First-principles data

| crystal | system | method | remark | adsorption energy before reaction (negative if bound) [eV] |
|---|---|---|---|---|
| amorphous SiO<sub>2</sub> with 1.4 × 10¹⁴ free OH groups/cm² | etch step (*O)3Si(OH) + H2O(g) → (*O)2Si(OH)2 + *OH (H2O breaking the Si-O back bond), at the silicon atom originally bound to oxygen at 1.62, 1.64, 1.64 and 1.66 Å, with the 1.66 Å bond being cleaved, 1.45 nm² slab model | r2SCAN+rVV10 | not checked against measurements; one patch of a glass that a learned potential made; one site of one small amorphous model; the surface is metastable, as it has a lower form | -1.16 |
| dimer-reconstructed Si(100)-(2×1) surface with each dimer atom capped by one Cl | etch step (*Si)2(*SiCl)GeCl + Cl(g) → Ge-Cl-Si, with the radical bridging the two atoms whose bond has parted (Cl• breaking the Ge-Si dimer bond, from the Ge side; Ge in place of the reacting Si atom), surface unit cell of 1.18 nm² | RPBE//r2SCAN+rVV10 | not checked against measurements; without the halogen atom's spin-orbit coupling | -0.16 |